Calculated properties

Formula; Case; Method; Remark; Shortest bond length Ta-N [Å]; Longest bond length Ta-N [Å]; Bond length Ta-O (to the adsorbate) [Å]
bare cubic TaN(100), distorted; "surface Ta atom (bonded to 5 N, and to O of the adsorbate; 0.6 Å below the adsorbate-free surface's top heavy atom) beside intact adsorbed iPrOH, coverage 0.65 per nm²"; r²SCAN+rVV10; "the thin slab distorts; the surface is metastable, as it has a lower form"; 2.21; 2.29; 2.22